| compound | symmetry | system | theory | remark | net spin on the atom (in its Voronoi cell) [electrons] |
|---|---|---|---|---|---|
| diamond cubic Si | Fd-3m, cubic | substitutional vanadium, charge 0, spin 1/2, about D2d symmetry, nucleus: Si with 4 Si at 2.35 to 2.36 Å, 3.88 Å from the atom with the most spin, mean of 8 alike | PBEsol on HSE06 geometries | the ground state is unsure; not a gapped ground state in this method; sensitive to the k-mesh | 0.002 |
| 4H-SiC | P63mc | Mg on Si's site next to a vacancy of Si, 4H polytype, charge +1, spin 3/2, on the quasi-cubic site of Si and the quasi-cubic site of Si, about C1 symmetry, nucleus: C with 4 Si at 1.88 to 1.90 Å, 2.94 Å from the atom with the most spin | r²SCAN on HSE06 geometries | a state with opposed spins is lower; the ground state is unsure | 0.095 |